compound	symmetry	case	method	remark	computed HOMO-LUMO gap [eV]
FeSi-type RuSi	-	Pd at the Si position, 1/16 substitution	HSE12s	-	0.077
antiperovskite Ti3InN	-	-	HSEsol	-	0.000
TaV2MoO6	P1	F substituting for O (site 2 of 2), 1 in 18	SOGGA	doubtful	0.000
ZrSn3S4Se4	C2/m	-	N12	-	0.075